DFT results

When the Mo/o-Hf₀.₅Zr₀.₅O₂/Mo stack in short circuit ((001)-oriented Pca2_1 film, (110)-oriented metal) (8 cation planes thick, ordered alloy, bcc Mo strained to fit the film, abrupt single-domain model, polarization counted from cubic fluorite, with W in place of all the outermost cations and 1 O added for each outermost cation at its top interface, polarized away from the top interface) is calculated with LDA on r²SCAN+rVV10 geometries (remark: not checked against measurements; the film became distorted at an interface), the change in the top electron barrier on going from the stoichiometric to the off-stoichiometric interface is 0.57 eV.